Calculated properties

Formula & Symmetry & System & Functional & Diffusion energy barrier [eV] \\
\hline
B2Co2Nd & I4/mmm, no. 139 & interstitial boron (B_i) diffusion, path: the easiest & r2SCAN on a learned potential's paths & 2.02 \\